First-principles data

tetragonal Al3Ga4Ba [P4/mmm, no. 123] was studied in r2SCAN+SOC, where its density of states within about 0.4 eV of the Fermi energy equals 0.269 states/eV per atom.
Within DFT-PBEsol, neutral antisite niobium on the rhodium sublattice (NbRh) (next to 12 Rh) in cubic Rh7Nb [Fm-3m, no. 225] (32-atom cell) is found to have a density of states within about 0.4 eV of the Fermi energy of 1.005 states/eV per atom.
Neutral antisite manganese on the silicon sublattice (MnSi) in tetragonal MnCeSi [P4/nmm, no. 129] (24-atom cell) was studied in DFT-HSE06, where its density of states within about 0.4 eV of the Fermi energy equals 0.720 states/eV per atom.
Within DFT-PBEsol, a neutral In-on-Pd antisite in PdNi2InSb [P3m1] (30-atom cell) is found to have a density of states within about 0.4 eV of the Fermi energy of 0.487 states/eV per atom.